[DFT-PBE] (100) Ti2NbN3 surface (C2/m), slab thickness = 6.5 Å: average DOS within approximately ±0.2 eV of the Fermi level = 0.454 states/eV per atom
[HSEsol] (110) chalcopyrite copper indium selenide surface (I-42d), slab thickness = 8.3 Å: calculated band gap = 1.4 eV; vs measured: bulk CuInSe2 (tetragonal, I-42d): band gap = 1.01 eV (direct)
[PBE+D3(BJ)] NbWTa2S6Se2 (Pm): cell volume per atom = 19 A^3/atom
[DFT-PBE] IrCo3 (Cmmm): average DOS within approximately ±0.4 eV of the Fermi level = 1.249 states/eV per atom, spin polarization around the Fermi energy = -38.46 %, maximum atom-resolved spin moment = 1.832 μ_B
[LAK] MoAl5 (R-3c), Ga_Al center (next to 9 Al and 3 Mo), dopant: Ga, 10%: average DOS within approximately ±0.4 eV of the Fermi level = 0.232 states/eV per atom
[DFT (LDA)] (0001) hexagonal trisodium phosphide surface (P63/mmc), slab thickness = 8.8 Å: CBM depth below vacuum = 1.8 eV
[DFT-PBE] ZnCd3S2Se2 (Fmm2): ΔHf = -0.7 eV atom⁻¹
[WC] Au2Ag3Cu3 (P4mm), Pt substituting for Au (next to 4 Ag and 8 Cu), 1 in 8 (remark: doubtful: it includes the strain energy of another functional's geometry): energy of substitution = -0.3 eV
[DFT (LDA)] Mg17Tl6Al6 (C2), neutral V_Tl center (next to 1 Al, 9 Mg and 2 Tl), calculated in a cell of 29 atoms: average outward relaxation of the first-neighbor shell around the defect = -0.139 Å, displacement d_max of the most displaced host atom = 1.153 Å
[DFT-PBEsol] (11-20) CdZnSSe surface (R3m), slab thickness = 6.1 Å: surface energy per unit area = 0.4 J m⁻²
[r²SCAN+D4] InGaSSe (R3m), 2D sheet, layer count 3 (remark: doubtful): ionization potential (IP) = 5.1 eV
[DFT-PBE] Cs2K2Ag2SbBi (Pm): calculated band gap = 0.9 eV
[DFT (LDA)] Si2CGe (P3m1), Bi_Ge center, 1 in every 9 substituted: average DOS within approximately ±0.4 eV of the Fermi level = 0.268 states/eV per atom
[DFT-PBEsol] In4Ga4As4BiSb3 (R3m): cell volume per atom = 29 A^3/atom
[DFT-PBEsol] Ti3CN2 (P-3m1), neutral C vacancy, 48-atom cell: average DOS within approximately ±0.4 eV of the Fermi level = 0.359 states/eV per atom
[DFT-r2SCAN] KLiBi2O6 (R32): calculated band gap = 0.4 eV
[MACE-MPA-0 (machine-learned potential)] zirconium(III) chloride (P63/mcm), neutral V_Cl center, Zr-rich case, periodic cell with 24 atoms (remark: doubtful: it includes the strain energy of another functional's geometry): formation energy = 1.3 eV
[DFT (LDA)] (110) TiRuNiAl surface (P4mm), slab thickness = 4.3 Å (remark: doubtful: it includes the strain energy of another functional's geometry): surface energy per unit area = 2.4 J m⁻²
[DFT-PBE] BaCaNb2O6 (P4mm): lattice parameter a = 5.791 Å, unit-cell edge length c = 4.075 Å, volumetric mass density = 5.580 g/cm^3, nearest-neighbor distance averaged over all atoms = 2.167 Å, mean Ba–neighbor distance (12 nearest neighbors) = 2.908 Å
[DFT-PBE] CdZn5O6 (Pmm2), Ni_Zn center (site 1 of 3), 1 in every 10 substituted: lattice parameter a = 3.314 Å, cell length b = 10.16 Å, unit-cell edge length c = 4.637 Å, average distance from the dopant site to its 4 nearest neighbors = 1.985 Å, lattice volume change on a per-atom basis = -0.506 %
[SevenNet-0 (machine-learned potential)] (110) Ta2GaAl surface (Pmmm), slab thickness = 7.0 Å: surface energy per unit area = 1.7 J m⁻²
[RPBE] NbMoS2Se2 (P-6m2), In substituting for Nb, 1 in 4: average DOS within approximately ±0.4 eV of the Fermi level = 0.326 states/eV per atom
[HSE06@PBE] Ga5AlN6 (P31m): calculated band gap = 3.3 eV
[DFT (LDA)] Sb4SeTe5 (C2/m): ΔHf = -0.1 eV atom⁻¹
[DFT-PBEsol] TiAuCu2 (P4/mmm), (110) surface, 4.5 Å film: net magnetization = 0.1 Bohr magnetons per atom
[DFT-PBEsol] YB6 (Pm-3m), (111) surface, 7.0 Å film (remark: doubtful: it includes the strain energy of another functional's geometry): surface energy per unit area = 1.6 J m⁻²
[DFT-PBEsol] Sc2NbVAl4Sb4 (C222): average DOS within approximately ±0.4 eV of the Fermi level = 0.541 states/eV per atom, excess enthalpy over a mechanical mixture of F222 ScVAl2Sb2 and F222 ScNbAl2Sb2 = -0.674 meV atom⁻¹
[DFT-PBE] Al8P3As2Sb3 (P3m1), neutral Sb_Al center (next to 1 As and 3 Sb), 48-atom cell, μi = μi(pure element): formation energy = 1.8 eV
[HSE06@PBE] (100) AlB2N3 surface (I-4m2), slab thickness = 8.1 Å: CBM depth below vacuum = 3.6 eV
[r²SCAN+D4] MgZnO2 (P-4m2), neutral V_Mg center, 32-atom cell, μi = μi(pure element) (remark: doubtful: it includes the strain energy of another functional's geometry): formation energy = 9.0 eV
[DFT-PBE] β-LiPb (Pm-3m): ΔHf = -0.3 eV atom⁻¹; vs measured: formation enthalpy = -61.2 kJ/mol (β-brass type, 298 K)
[DFT (LDA)] TiMo3N4 (P-6m2): average DOS within approximately ±0.4 eV of the Fermi level = 0.428 states/eV per atom